| crystal | system | theory | remark | mean length of the bonds involved in the stretch [Å] |
|---|---|---|---|---|
| amorphous SiO2 with 4.1 OH/nm² | band of the Si-I stretch of I bonded to Si (mixed with the skeletal bend at SiH2 bonded to I and O; one mode per cell) at the reacting site after the step O-H* + SiH2I2 → O-SiH2I* + HI, slab model with a cell area of 1.5 nm² | DFT-PBEsol | one small patch, and a learned potential made the glass; the product may have lower forms | 2.464 |